Computed values

ZrSi2 (space group Cmcm), dissolved Re, rich limits set by the pure elements or spontaneous vacancies, ignoring other compounds / PBEsol on r²SCAN geometries (remark: the same calculation in r2SCAN missed its lab check; this route is in doubt) / equilibrium activation energy Q for diffusion via Zr vacancies in the Zr-rich limit, measured from its lowest-energy site: 9.91 eV / equilibrium activation energy Q for diffusion via Zr vacancies in the Si-rich limit, measured from its lowest-energy site: 5.35 eV
ZrB2 (space group P6/mmm), Cd solute, chemical potentials bounded by the elemental phases or spontaneous vacancy formation, competing compounds not considered / optB86b-vdW on r²SCAN geometries (remark: the same calculation in r2SCAN missed its lab check; may not be converged with the cell's size; this route is in doubt) / equilibrium activation energy Q for diffusion via Zr vacancies in the Zr-rich limit, measured from its lowest-energy site: 11.31 eV / equilibrium activation energy Q for diffusion via Zr vacancies in the B-rich limit, measured from its lowest-energy site: 7.27 eV